First-principles data

Compound	Symmetry	Case	Theory	Result
monoclinic Pb<sub>5</sub>S<sub>4</sub>Se	C2/m, no. 12	-	r2SCAN	volume per atom 27.2 Å³ per atom
tetragonal BeZn<sub>3</sub>Te<sub>4</sub> (beryllium zinc telluride)	I-42m, no. 121	+1% biaxial strain in the (001) plane	r2SCAN	lowest zone-centre optic mode frequency (negative when imaginary) 64.53 cm^-1; average high-frequency dielectric constant 7.611; zero-frequency electronic refractive index (directional average) 2.759; refractive index difference n<sub>e</sub> − n<sub>o</sub> -0.031
cubic intermetallic W<sub>3</sub>Rh	Pm-3n, no. 223	-	r2SCAN	density ρ 17.61 g cm⁻³; average nearest-neighbor distance 2.563 Å; unit-cell parameter a 4.978 Å; mean distance between the tungsten site and the 14 closest atoms 2.893 Å
cubic Co<sub>6</sub>SiGe	Fm-3m, no. 225	-	PET-OMat-S (machine-learned potential)	bulk elastic modulus 163 GPa